AgYTe₂ (space group P-42₁m, tetragonal), (100)-oriented surface, film 3.5 angstroms in thickness / HSE06@PBE / theoretical direct band gap: 1.957 eV
CdZnO2 (space group Pmn21), (100) surface, 5.1 Å film / PBEsol+D3(BJ) / theoretical direct band gap: 1.130 eV